r²SCAN on r²SCAN+rVV10 geometries predicts that a surface Rh atom (bonded to 9 Rh, and to W of the adsorbate; level with the adsorbate-free surface's top heavy atom) beside reacted W(CO)6 (split into C4O4W (on Rh) and 2 × CO (on Rh)) on bare Rh(111) surface (adsorbed at an areal density of 1.01/nm²) (remark: other products may be lower) has a Rh Bader charge (ground state) of -0.22 e and a Bader charge of Rh with the core hole (hole charge included) of -0.32 e.